Simulation summary

hydrogen interstitial (H_i) in amorphous Sn-Zn oxide with Sn:Zn = 1:2 / DD-PBE0 (remark: a learned potential made the glass; not checked against measurements; some of its traps are shallow in r2SCAN, and may ionise in a larger cell) / standard deviation over samples of the +1/-1 occupancy level, each charge at its most stable site 0.21 eV
hydrogen interstitial (H_i) in amorphous In-Sn oxide with In:Sn = 5:1 / HSE06 (relaxed in HSE06) (remark: a learned potential made the glass; not checked against measurements; the RPA puts such levels lower in energy) / s.d. across samples of the charge transition level (CTL) for +1/-1 (each charge at its own lowest-energy site, hydride-only data for charge -1) 0.12 eV